Calculated properties

r²SCAN+rVV10 shifted to the HSE06 gap run on monoclinic PaRbSe2Cl in #11 finished: zero-frequency electronic refractive index = 2.02, high-frequency relative permittivity = 4.09, n at 589 nm = 2.12, birefringence in the long-wavelength limit = 0.219, refractive-index anisotropy at 589 nm = 0.271, optical absorption edge at 1 μm⁻¹ (direct transitions only) = 2.42 eV
r²SCAN+U shifted to the HSE06 gap run on orthorhombic NiSbO2 in #20 finished: zero-frequency electronic refractive index = 3.02, high-frequency relative permittivity = 9.15, n at 589 nm = 2.92, birefringence in the long-wavelength limit = 1.089, refractive-index anisotropy at 589 nm = 0.573, optical absorption edge at 1 μm⁻¹ (direct transitions only) = 0.84 eV
r²SCAN shifted to the HSE06 gap run on Eu7H12Cl2 in P-6 finished: zero-frequency electronic refractive index = 2.29, high-frequency relative permittivity = 5.24, n at 589 nm = 2.70, birefringence in the long-wavelength limit = 0.030, refractive-index anisotropy at 589 nm = 0.048, optical absorption edge at 1 μm⁻¹ (direct transitions only) = 2.33 eV
r²SCAN+rVV10 shifted to the HSE06 gap run on rhombohedral ordered BaTe0.5Se0.5 in #166 finished: zero-frequency electronic refractive index = 2.27, high-frequency relative permittivity = 5.15, n at 589 nm = 2.44, birefringence in the long-wavelength limit = 0.005, refractive-index anisotropy at 589 nm = 0.001, optical absorption edge at 1 μm⁻¹ (direct transitions only) = 2.75 eV
r²SCAN+rVV10 shifted to the HSE06 gap run on monoclinic RbBeSnCl5 (rubidium beryllium tin chloride) in #15 finished: zero-frequency electronic refractive index = 1.83, high-frequency relative permittivity = 3.35, n at 589 nm = 1.89, birefringence in the long-wavelength limit = 0.038, refractive-index anisotropy at 589 nm = 0.040, Abbe coefficient = 19
r²SCAN+rVV10 shifted to the HSE06 gap run on vacancy-ordered double perovskite PtCs2Cl6 in #225 finished: zero-frequency electronic refractive index = 1.89, high-frequency relative permittivity = 3.58, n at 589 nm = 1.95, Abbe coefficient = 19, optical absorption edge at 1 μm⁻¹ (direct transitions only) = 3.73 eV, computed onset–gap separation (E_onset − E_gap) = 0.42 eV; vs measured: refractive index = 1.757 (cubic I1_1, at 589 nm)
r²SCAN+U shifted to the HSE06 gap run on tetragonal RbBa2Ni2F11 (rubidium barium nickel fluoride) in #139 finished: zero-frequency electronic refractive index = 1.56, high-frequency relative permittivity = 2.44, n at 589 nm = 1.59, birefringence in the long-wavelength limit = 0.071, refractive-index anisotropy at 589 nm = 0.079, Abbe coefficient = 26
r²SCAN+rVV10 shifted to the HSE06 gap run on orthorhombic Fr3PaSe4 (francium protactinium selenide) in #65 finished: zero-frequency electronic refractive index = 2.19, high-frequency relative permittivity = 4.82, n at 589 nm = 2.39, birefringence in the long-wavelength limit = 0.178, refractive-index anisotropy at 589 nm = 0.257, optical absorption edge at 1 μm⁻¹ (direct transitions only) = 2.46 eV
r²SCAN+rVV10 shifted to the HSE06 gap run on monoclinic C13H14N2O2S in #4 finished: zero-frequency electronic refractive index = 1.77, high-frequency relative permittivity = 3.15, n at 589 nm = 1.82, birefringence in the long-wavelength limit = 0.367, refractive-index anisotropy at 589 nm = 0.428, Abbe coefficient = 21
r²SCAN shifted to the HSE06 gap run on LiH2AsO4 in Pna21 finished: zero-frequency electronic refractive index = 1.56, high-frequency relative permittivity = 2.45, n at 589 nm = 1.58, birefringence in the long-wavelength limit = 0.055, refractive-index anisotropy at 589 nm = 0.058, Abbe coefficient = 61
r²SCAN+rVV10 shifted to the HSE06 gap run on monoclinic C24H28O11S2 in #5 finished: zero-frequency electronic refractive index = 1.65, high-frequency relative permittivity = 2.72, n at 589 nm = 1.68, birefringence in the long-wavelength limit = 0.148, refractive-index anisotropy at 589 nm = 0.169, Abbe coefficient = 34
r²SCAN+U shifted to the HSE06 gap run on tetragonal NiFeGaO4 (nickel iron gallium oxide) in #91 finished: zero-frequency electronic refractive index = 2.06, high-frequency relative permittivity = 4.26, n at 589 nm = 2.13, birefringence in the long-wavelength limit = 0.016, refractive-index anisotropy at 589 nm = 0.022, Abbe coefficient = 20
r²SCAN+rVV10 shifted to the HSE06 gap run on triclinic C18H32N4O4 in #2 finished: zero-frequency electronic refractive index = 1.58, high-frequency relative permittivity = 2.51, n at 589 nm = 1.60, birefringence in the long-wavelength limit = 0.137, refractive-index anisotropy at 589 nm = 0.146, Abbe coefficient = 56
r²SCAN+rVV10 shifted to the HSE06 gap run on triclinic C16H11N2OP in #2 finished: zero-frequency electronic refractive index = 1.86, high-frequency relative permittivity = 3.44, n at 589 nm = 1.92, birefringence in the long-wavelength limit = 0.329, refractive-index anisotropy at 589 nm = 0.375, Abbe coefficient = 19
r²SCAN+rVV10 shifted to the HSE06 gap run on K3HSe in Pm-3m finished: zero-frequency electronic refractive index = 1.85, high-frequency relative permittivity = 3.44, n at 589 nm = 1.93, Abbe coefficient = 15, optical absorption edge at 1 μm⁻¹ (direct transitions only) = 3.99 eV, computed onset–gap separation (E_onset − E_gap) = 0.01 eV
r²SCAN shifted to the HSE06 gap run on tetragonal Hf2Pt2GaSb (hafnium platinum gallium antimonide) in #122 finished: zero-frequency electronic refractive index = 3.87, high-frequency relative permittivity = 15.0, n at 589 nm = 5.08, birefringence in the long-wavelength limit = 0.009, refractive-index anisotropy at 589 nm = 0.009, optical absorption edge at 1 μm⁻¹ (direct transitions only) = 1.76 eV
r²SCAN+rVV10 shifted to the HSE06 gap run on orthorhombic Al2SrSe2S2 in #66 finished: zero-frequency electronic refractive index = 2.18, high-frequency relative permittivity = 4.73, n at 589 nm = 2.25, birefringence in the long-wavelength limit = 0.111, refractive-index anisotropy at 589 nm = 0.127, Abbe coefficient = 23
r²SCAN+rVV10 shifted to the HSE06 gap run on monoclinic C15H18ClNO4S in #4 finished: zero-frequency electronic refractive index = 1.68, high-frequency relative permittivity = 2.81, n at 589 nm = 1.70, birefringence in the long-wavelength limit = 0.141, refractive-index anisotropy at 589 nm = 0.160, Abbe coefficient = 34
r²SCAN+rVV10 shifted to the HSE06 gap run on rhombohedral Na3Tl2I5 (sodium thallium iodide) in #166 finished: zero-frequency electronic refractive index = 2.08, high-frequency relative permittivity = 4.34, n at 589 nm = 2.18, birefringence in the long-wavelength limit = 0.066, refractive-index anisotropy at 589 nm = 0.082, Abbe coefficient = 15
r²SCAN+rVV10 shifted to the HSE06 gap run on tetragonal CH5B9Br5Cs in #129 finished: zero-frequency electronic refractive index = 1.81, high-frequency relative permittivity = 3.27, n at 589 nm = 1.84, birefringence in the long-wavelength limit = 0.006, refractive-index anisotropy at 589 nm = 0.008, Abbe coefficient = 36
r²SCAN+U+rVV10 shifted to the HSE06 gap run on monoclinic KCoVCl6 (potassium cobalt vanadium chloride) in #5 finished: zero-frequency electronic refractive index = 1.75, high-frequency relative permittivity = 3.07, n at 589 nm = 1.79, birefringence in the long-wavelength limit = 0.040, refractive-index anisotropy at 589 nm = 0.049, Abbe coefficient = 27
r²SCAN shifted to the HSE06 gap run on Li3Mg2NpS6 in C2/m finished: zero-frequency electronic refractive index = 2.42, high-frequency relative permittivity = 5.85, n at 589 nm = 2.65, birefringence in the long-wavelength limit = 0.113, refractive-index anisotropy at 589 nm = 0.161, optical absorption edge at 1 μm⁻¹ (direct transitions only) = 2.23 eV
r²SCAN+rVV10 shifted to the HSE06 gap run on trigonal C7H10Cl3NO4 in #144 finished: zero-frequency electronic refractive index = 1.63, high-frequency relative permittivity = 2.66, n at 589 nm = 1.65, birefringence in the long-wavelength limit = 0.036, refractive-index anisotropy at 589 nm = 0.037, Abbe coefficient = 57
r²SCAN+U shifted to the HSE06 gap run on Mn3W(PO4)6 in R3 finished: zero-frequency electronic refractive index = 1.99, high-frequency relative permittivity = 3.96, n at 589 nm = 2.09, birefringence in the long-wavelength limit = 0.010, refractive-index anisotropy at 589 nm = 0.012, Abbe coefficient = 11
r²SCAN+rVV10 shifted to the HSE06 gap run on C13H14N4O5 in P-1 finished: zero-frequency electronic refractive index = 1.90, high-frequency relative permittivity = 3.63, n at 589 nm = 2.05, birefringence in the long-wavelength limit = 0.718, refractive-index anisotropy at 589 nm = 0.959, optical absorption edge at 1 μm⁻¹ (direct transitions only) = 2.97 eV
r²SCAN shifted to the HSE06 gap + SOC run on orthorhombic Li2Tl3Br5 (lithium thallium bromide) in #71 finished: zero-frequency electronic refractive index = 2.18, high-frequency relative permittivity = 4.77, n at 589 nm = 2.31, birefringence in the long-wavelength limit = 0.052, refractive-index anisotropy at 589 nm = 0.081, optical absorption edge at 1 μm⁻¹ (direct transitions only) = 3.08 eV
r²SCAN shifted to the HSE06 gap run on CeVO4Cl in C2/m finished: zero-frequency electronic refractive index = 2.26, high-frequency relative permittivity = 5.12, n at 589 nm = 2.50, birefringence in the long-wavelength limit = 0.275, refractive-index anisotropy at 589 nm = 0.417, optical absorption edge at 1 μm⁻¹ (direct transitions only) = 2.59 eV
r²SCAN+rVV10 shifted to the HSE06 gap run on monoclinic CrAsS4 in #12 finished: zero-frequency electronic refractive index = 3.53, high-frequency relative permittivity = 12.5, n at 589 nm = 3.21, birefringence in the long-wavelength limit = 0.837, refractive-index anisotropy at 589 nm = 0.675, optical absorption edge at 1 μm⁻¹ (direct transitions only) = 0.72 eV
r²SCAN+rVV10 shifted to the HSE06 gap run on trigonal KTlZnCl6 (potassium thallium zinc chloride) in #149 finished: zero-frequency electronic refractive index = 1.81, high-frequency relative permittivity = 3.26, n at 589 nm = 1.86, birefringence in the long-wavelength limit = 0.042, refractive-index anisotropy at 589 nm = 0.052, Abbe coefficient = 22
r²SCAN+rVV10 shifted to the HSE06 gap run on tetragonal RbLiMnTe2 (rubidium lithium manganese telluride) in #119 finished: zero-frequency electronic refractive index = 2.28, high-frequency relative permittivity = 5.18, n at 589 nm = 2.43, birefringence in the long-wavelength limit = 0.067, refractive-index anisotropy at 589 nm = 0.104, Abbe coefficient = 9.8
r²SCAN+U shifted to the HSE06 gap run on triclinic Ni3Mn2NbP6O24 in #1 finished: zero-frequency electronic refractive index = 2.82, high-frequency relative permittivity = 7.96, n at 589 nm = 1.29, birefringence in the long-wavelength limit = 1.081, refractive-index anisotropy at 589 nm = 0.615, optical absorption edge at 1 μm⁻¹ (direct transitions only) = 0.79 eV
r²SCAN+U shifted to the HSE06 gap run on trigonal LaCrTiO6 (lanthanum chromium titanium oxide) in #163 finished: zero-frequency electronic refractive index = 2.40, high-frequency relative permittivity = 5.76, n at 589 nm = 2.94, birefringence in the long-wavelength limit = 0.092, refractive-index anisotropy at 589 nm = 0.268, optical absorption edge at 1 μm⁻¹ (direct transitions only) = 2.01 eV